First-principles data

Compound; Case; Functional; Remark; Result
Pca2₁ ZrO2 with 12.5% Gd on cation sites and 6.25% F on anion sites; σ = 0, Zr28Gd4O60F4 SQS (one configuration), homogeneous P reversal through Pbcm, O anions traversing the metal planes; HSE06 on r2SCAN+rVV10 geometries; not checked against measurements; polarization reversal barrier 153.2 meV per formula unit
Sc-substituted polar orthorhombic HfO2 with Sc on 6.25% of cation sites and 1.56% of the O sites vacant to compensate it; biaxially strained (-2%) (001) film, single Hf30Sc2O63 SQS, coherent polarization reversal by exchange of the polar and nonpolar spacer layers; r2SCAN+rVV10; not checked against measurements; "polarization reversal barrier 73.1 meV per formula unit; energy offset of the reversed-polarization state from the starting state, without dopant migration 17.3 meV per formula unit; ½ΔP on switching, c-axis component 55.9 μC/cm2"
polar orthorhombic (Pca21) ZrO2 with La on 3.12% of the cation sites and V on 3.12% of the cation sites; stress-free, one quasi-random Zr30LaVO64 cell, lowest unconstrained path found for polarization reversal in 32 formula units; r2SCAN meta-GGA; not checked against measurements; polarization reversal barrier 12.9 meV per formula unit
polar orthorhombic (Pca21) Hf0.5Zr0.5O2 with Ca on 6.25% of the cation sites and compensating vacancies on 3.12% of the O sites; (001) film at -2% biaxial strain, one quasi-random Hf15Zr15Ca2O62 cell, uniform polarization reversal with oxygen crossing the cation planes, through Pbcm; DFT-LDA; not checked against measurements; "polarization reversal barrier 121.8 meV per formula unit; energy offset of the reversed-polarization state from the starting state, without dopant migration 1.4 meV per formula unit; ½ΔP on switching, c-axis component 65.1 μC/cm2"
Er-substituted polar orthorhombic HfO2 with Er on 6.25% of cation sites and 1.56% of the O sites vacant to compensate it; biaxially strained (-2%) (001) film, single Hf30Er2O63 SQS, coherent polarization reversal by exchange of the polar and nonpolar spacer layers; HSE06 on r2SCAN+rVV10 geometries; not checked against measurements; polarization reversal barrier 63.7 meV per formula unit
Ca-substituted wurtzite ZnO (25% cation-site substitution); (0001) film, εxx = εyy = +2%, single SQS cell (Zn36Ca12O48), lowest unconstrained switching pathway found, 48 f.u. switched; DFT-LDA; not checked against measurements; polarization reversal barrier 36.0 meV per formula unit
vacancy-compensated, anion-doped Pca2₁ HfO2 with N on 3.12% of anion sites and 1.56% of O sites empty; (001) film, in-plane strain 0% (biaxial), Hf32O61N2 cell, uniform P → −P via Pbcm, O ions crossing cation planes; DFT (PBEsol); not checked against measurements; "polarization reversal barrier 181.9 meV per formula unit; energy offset of the reversed-polarization state from the starting state, without dopant migration 20.0 meV per formula unit; ½ΔP on switching, c-axis component 67.2 μC/cm2"
wurtzite GaN with Mg on 16.7% of the cation sites and Hf on 16.7% of the cation sites; (0001) film at -2% biaxial strain, one quasi-random Ga32Mg8Hf8N48 cell, uniform polarization reversal through the layered hexagonal structure; r2SCAN meta-GGA; not checked against measurements; "polarization reversal barrier 455.9 meV per formula unit; energy offset of the reversed-polarization state from the starting state, without dopant migration -1.1 meV per formula unit; ½ΔP on switching, c-axis component 129.8 μC/cm2"
Pca2₁ ZrO2 with 3.12% Sc on cation sites and 1.56% H on anion sites; σ = 0, Zr31ScO63H SQS (one configuration), homogeneous P reversal through Pbcm, O anions traversing the metal planes; DFT (PBEsol); not checked against measurements; "polarization reversal barrier 131.1 meV per formula unit; energy offset of the reversed-polarization state from the starting state, without dopant migration 0.0 meV per formula unit; ½ΔP on switching, c-axis component 65.7 μC/cm2"
Gd-substituted polar orthorhombic HfO2 with Gd on 6.25% of cation sites and 1.56% of the O sites vacant to compensate it; biaxially strained (+1%) (111) film, single Hf30Gd2O63 SQS, coherent polarization reversal through the tetragonal structure; DFT (PBEsol); not checked against measurements; "polarization reversal barrier 61.1 meV per formula unit; energy offset of the reversed-polarization state from the starting state, without dopant migration 18.5 meV per formula unit; ½ΔP on switching, c-axis component 47.2 μC/cm2"
polar Pca2₁ HfO2 with cation-site fractions of 6.25% Al and 3.12% W; 0 GPa, one Hf29Al2WO64 quasirandom supercell, lowest of the unconstrained ferroelectric switching paths found, 32 formula units; r2SCAN+rVV10; not checked against measurements; polarization reversal barrier 38.9 meV per formula unit
polar Pca2₁ HfO2 with cation-site fractions of 12.5% Sc and 6.25% Mo; zero stress, one Hf26Sc4Mo2O64 SQS supercell, coherent switching path through the t-phase; DFT (PBEsol); "not checked against measurements; the tetragonal structure is distorted"; "polarization reversal barrier 50.5 meV per formula unit; energy offset of the reversed-polarization state from the starting state, without dopant migration 2.1 meV per formula unit; ½ΔP on switching, c-axis component 50.8 μC/cm2"